DFT results

VTi3C3N in R3m was studied in r2SCAN+D3(BJ), where its density of states within about 0.2 eV of the Fermi energy equals 0.318 states/eV per atom. Mg4SSe2Te in C222 (under uniaxial strain of +1.6% in the [001] direction) was studied in TASK, where its theoretical VBM–CBM gap equals 4.38 eV.